First-principles data

compound, system, functional, remark, result
reaction Ir(CH2CHCHCH2)(Cp)* → Ir(cyclo[CCHCHCHCH])(CH2CHCHCH2)* + H* on Ir(111) precovered with 1.9 (Cp) per nm², supercell area of 1.61 nm², RPBE//rev-vdW-DF2, "the layer has a lower arrangement that the search missed; the reactant is unbound in this method, so this means little", "intrinsic activation energy of the surface step, from the adsorbed reactant 0.76 eV"
dissociation of adsorbed N2O into adsorbed N2 and O on O-precovered Ru(0001) (9.8 O atoms per nm²), supercell area of 1.02 nm², rev-vdW-DF2, "this method missed its lab check on clean surfaces' barriers; the barrier may be too high, as the path starts above the reactants' lowest state", "intrinsic activation energy of the surface step, from the adsorbed reactant 0.42 eV; activation energy of the reverse reaction from the separately adsorbed products 2.64 eV; apparent activation energy relative to the gas-phase reactant -0.30 eV; TS energy shift, covered minus clean surface, gas-referenced 0.91 eV"
reaction Ti(cyclo[CCHCHCHCH])* → Ti* + cyclo[CCHCHCHCH]* on Si/Ti-terminated C54-TiSi2(131) (axes a < b < c), -, optB88-vdW//rev-vdW-DF2, the same calculation in rev-vdW-DF2 missed its lab check; DFT didn't follow the whole path, "intrinsic activation energy of the surface step, from the adsorbed reactant 1.77 eV"
the reaction AlH(CH3)Cl* → Al(CH3)Cl* + H* on Al/Cu-terminated θ-CuAl2(101), -, RPBE//rev-vdW-DF2, -, "intrinsic activation energy of the surface step, from the adsorbed reactant 0.15 eV; apparent activation energy relative to the gas-phase reactant -0.63 eV"
reaction (Cp)* → cyclo[CCHCHCHCH]* + H* on Al-terminated RuAl(100) precovered with 3.7 I per nm², supercell area of 1.07 nm², r2SCAN+rVV10//rev-vdW-DF2, the same calculation in rev-vdW-DF2 missed its lab check on clean surfaces' barriers, "intrinsic activation energy of the surface step, from the adsorbed reactant 2.15 eV; activation energy of the reverse reaction from the separately adsorbed products 1.58 eV; TS energy shift, covered minus clean surface, gas-referenced 0.51 eV"
reaction CO* → C* + O* on Si-terminated ZrSi2(021) (axes c < a < b), -, r2SCAN+rVV10//rev-vdW-DF2, the same calculation in rev-vdW-DF2 missed its lab check, "intrinsic activation energy of the surface step, from the adsorbed reactant 0.95 eV; apparent activation energy relative to the gas-phase reactant -0.18 eV"
surface step SiH2OC(CH3)(CHC(CH3)(O))* → SiHOC(CH3)(CHC(CH3)(O))* + H* on the Rh(100) surface, -, RPBE//rev-vdW-DF2, -, "intrinsic activation energy of the surface step, from the adsorbed reactant 0.30 eV"
*CH3CH(CH3)OH → *CH3CH(CH2)OH + *H on Mo(110) predosed with bromine to 5.3 atoms nm⁻², supercell area of 1.12 nm², RPBE//rev-vdW-DF2, "the layer rearranges into a higher form than its reference, and a lower one may exist; the reactant is unbound in this method, so this means little", "intrinsic activation energy of the surface step, from the adsorbed reactant 1.19 eV"
H elimination from adsorbed cyclo[CH2CH2CH2CH2CH2CH] to adsorbed cyclo[CH2CH2CH2CH2CHCH] plus adsorbed H on the Si-terminated Mo5Si3(110) surface, -, optB88-vdW//rev-vdW-DF2, "the same calculation in rev-vdW-DF2 missed its lab check; the barrier may be too low, as DFT didn't follow the whole path", "intrinsic activation energy of the surface step, from the adsorbed reactant 1.18 eV"
the reaction Si3H8* → SiH3SiH2SiH2* + H* on Ni/Si-terminated NiSi(111) precovered with 1.9 (Cp) per nm², 1.54 nm² cell, optB88-vdW//rev-vdW-DF2, the same calculation in rev-vdW-DF2 missed its lab check on clean surfaces' barriers; getting through the layer probably has a higher barrier, "intrinsic activation energy of the surface step, from the adsorbed reactant 0.31 eV; activation energy of the reverse reaction from the separately adsorbed products 1.61 eV; apparent activation energy relative to the gas-phase reactant -0.48 eV"
AlH(CH3)Cl* → AlH(CH3)* + Cl* on Al/Cu-terminated η2-CuAl(001) (axes b < c < a), -, r2SCAN+rVV10//rev-vdW-DF2, the same calculation in rev-vdW-DF2 missed its lab check, "intrinsic activation energy of the surface step, from the adsorbed reactant 0.61 eV; apparent activation energy relative to the gas-phase reactant -1.66 eV"
reaction HfCp2(NH)* → HfCp2* + NH* on Hf/N-terminated HfN(100), -, r2SCAN+rVV10//rev-vdW-DF2, "the same calculation in rev-vdW-DF2 missed its lab check; an adsorbate's ring lies on the surface, and has nearly left its metal; the barrier may be far too high, as the path may not begin at the reactant's lowest pose", "intrinsic activation energy of the surface step, from the adsorbed reactant 2.16 eV"
"SiH2I2* → SiHI2* + H* on Cl-precovered, Si-terminated CoSi2(111) (9.0 Cl/nm²)", supercell area of 1.12 nm², RPBE//rev-vdW-DF2, "the surface itself rearranges; the layer rearranges into a higher form than its reference, and a lower one may exist; may include a further rebuilding of the surface; the reactant is unbound in this method, so this means little", "intrinsic activation energy of the surface step, from the adsorbed reactant 3.20 eV"
the reaction Sc(CH3NCH2)* → Sc* + CH3NCH2* on Sc/Si-terminated ScSi(010) (axes c < a < b), -, rev-vdW-DF2, this method missed its lab check, "intrinsic activation energy of the surface step, from the adsorbed reactant 1.85 eV"
decomposition of N2* to 2 N* on Al-terminated Ni2Al3(10-11), -, RPBE//rev-vdW-DF2, -, "intrinsic activation energy of the surface step, from the adsorbed reactant 1.08 eV; apparent activation energy relative to the gas-phase reactant 0.67 eV"